Task: estimate the r2SCAN result for S_{i} in orthorhombic Al2Ag3Rb (#63).
Answer: change of the cell's net moment with one S atom added 0.00 μB